First-principles data

According to r2SCAN on r2SCAN+rVV10 geometries, La dopant on the Zr site at the 180° (100) domain wall in orthorhombic Pca2_1 ZrO2 (with the tetragonal pattern reversed and the polar layers in register, charge -1, defect at (0, 0, 0) of the non-polar parent's cell, one defect per 51 Å² of wall) (remark: not checked against measurements; uncorrected for its images' field, which can attract the wall) has an E_b to the domain wall (positive if attractive) of 0.365 eV and a magnitude of the energy change of the defect from one domain to the other of 0.000 eV.
At the HSE06 on r2SCAN+rVV10 geometries level, Mg_Al at the 180° domain wall parallel to (10-10) in hexagonal wurtzite AlN (zigzag inversion domain boundary (IDB*), charge state q = -1, one defect per 185 Å² of wall) (remark: not checked against measurements; uncorrected for its images' field, which can attract the wall) shows an E_b to the domain wall (positive if attractive) of 0.083 eV and a magnitude of the energy change of the defect from one domain to the other of 0.000 eV.